Computed values

[r2SCAN+rVV10 shifted to the HSE06 gap] C11H21AlO6 [P-1]: optical absorption edge at 1 μm⁻¹ (direct transitions only) = 5.13 eV, calculated onset–gap separation (E_onset − E_gap) = 0.02 eV, optical absorption edge at 10 μm⁻¹ (direct transitions only) = 7.31 eV, absorption coefficient at 589 nm from direct transitions = 0.00 per μm, limiting efficiency of a 0.5-micrometre-thick solar cell based on the direct absorption spectrum = 0.0 %
[r2SCAN+U] Fe3TiV2(PO4)6 [P1, No. 1]: average Bader charge of Fe = 2.05 e, average Bader charge of Ti = 2.47 e, average Bader charge of V = 1.87 e, average Bader charge of P = 3.91 e, average Bader charge of O = -1.49 e
[r2SCAN+rVV10] C9H4N2O4Pb [P21/c, No. 14]: Pb 6s electron count per atom (filled states) = 1.9, mean energy of the filled lead 6s states measured from the valence band edge = -5.38 eV, Pb 6p electron count per atom (filled states) = 0.9, mean energy of the filled lead 6p states measured from the valence band edge = -4.19 eV, C 2p electron count per atom (filled states) = 2.5, mean energy of the filled carbon 2p states measured from the valence band edge = -5.33 eV
[r2SCAN+U] AgMn(SO4)2 [C2/m, No. 12]: S–O nearest-neighbor distance = 1.44 Å, Mn–O nearest-neighbor distance = 1.89 Å, Ag–O nearest-neighbor distance = 2.39 Å
[r2SCAN+U+rVV10] CrP5O15 [P21/m, No. 11]: spin splitting between the valence band edges = 0.00 eV, width of the fully spin-polarized energy window above the CBM = 0.00 eV
[r2SCAN + SOC] SnS2 [R-3m, No. 166]: VB spin splitting = 0.00 meV, valence-band linear Rashba/Dresselhaus spin-splitting coefficient = 0.00 eV Å, spin-splitting energy ΔE (CB) = 0.00 meV, spin-splitting coefficient α_CB = 0.00 eV Å
[r2SCAN + SOC] C18H22MgO14 [P-1, No. 2]: VB spin splitting = 0.00 meV, valence-band linear Rashba/Dresselhaus spin-splitting coefficient = 0.00 eV Å, spin-splitting energy ΔE (CB) = 0.00 meV, spin-splitting coefficient α_CB = 0.00 eV Å
[r2SCAN+U] Cu3MnO6 [Cmmm, No. 65]: magnetic polarization J = 0.012 T, P(E_F) = 30 %